LaGaO3 in Imma (+0.75% uniaxial strain along [001]) was studied in PBE+D3 (remark: doubtful), where its hole conductivity effective mass (directional harmonic mean) equals 1.503 m0. Within MACE-MPA-0 (machine-learned potential), GeSiN2O in Cc is found to have a V/N of 13.2 Å³/atom. NiAs-type NiTe in P63/mmc (-1.5% biaxial strain in the (0001) plane, other dimensions held) was studied in SevenNet-l3i5 (machine-learned potential) (remark: without LO-TO splitting), where its highest-frequency Γ mode without LO–TO splitting equals 234 cm^-1. GeTi5C5Sn in Cm was studied in DFT (LDA), where its V/N equals 11.3 Å³/atom. Within PET-MAD-S 1.6 (machine-learned potential), CdPbGeSe4 in I-4 is found to have a min. optical phonon freq. at Γ (imag. as negative) of 31.62 cm^-1. AlBiO3 in R3m was studied in DFT-r2SCAN, where its cell length a equals 5.369 angstrom, its lattice constant c equals 6.717 angstrom, its density equals 8.435 g cm⁻³, its average nearest-neighbor distance equals 1.941 angstrom and its shortest center-to-vertex distance in the O coordination polyhedron equals 1.862 angstrom. Experiment gives AlBiO3 (perovskite, R3c) a density of 8.201 g/cm³ (from unit-cell volume). Within DFT-r2SCAN, a sheet of CdSeMoO6 (under an in-plane biaxial strain of +1.5%) is found to have an E_vac − E_VBM of 8.86 eV. Within DFT-PBEsol, Sn2HfBa3O9 in P4/mmm is found to have a cell length a of 4.139 angstrom, a lattice constant c of 12.35 angstrom, a density of 7.627 g cm⁻³, an average nearest-neighbor distance of 2.233 angstrom, a shortest center-to-vertex distance in the O coordination polyhedron of 2.056 angstrom and a longest O–X distance (X = first-shell neighbor) of 2.069 angstrom. Sn3Sr2BaO9 in P4/mmm (under biaxial strain of -0.8% in the (001) plane) was studied in PET-OMAD-S+D3(BJ) (machine-learned potential), where its strain energy Es equals 1.914 meV per atom and its mean biaxial stress (tension positive) equals -2.930 GPa. Within PET-OMat-S (machine-learned potential), Al2GaIn2N5 in R3m is found to have a min. optical phonon freq. at Γ (imag. as negative) of 64.26 cm^-1. SnGeSe2 in P2_1/m (Pm atomic arrangement with 0% mixed pairs) was studied in rev-vdW-DF2, where its density equals 5.712 g cm⁻³ and its average nearest-neighbor distance equals 2.653 angstrom. Within MACE-MPA-0 (machine-learned potential), Sn3PbBa2O9 in P4/mmm is found to have a min. optical phonon freq. at Γ (imag. as negative) of -94.04 cm^-1. Within PET-OMat-S (machine-learned potential), Ni2GeSi in P2_1 is found to have an E_form of -0.26 eV/atom. Within DFT-PBE, C49-TiSi2 (-2% strain applied along the [010] axis) is found to have a longest Ti–X distance (X = first-shell neighbor) of 2.801 angstrom and an average transverse strain of 0.335 %. Within PET-OMat-S+D3(BJ) (machine-learned potential), ZrHf2S6 in C2/m (under biaxial strain of -4.5% in the (001) plane) (remark: without LO-TO splitting) is found to have a highest-frequency Γ mode without LO–TO splitting of 352 cm^-1. Within PET-OMat-S (machine-learned potential), MoWN2 in P-3m1 (-4.5% strain applied along the [1-100] axis) is found to have a strain energy Es of 33.02 meV per atom and a uniaxial stress (tension positive) of -23.50 GPa.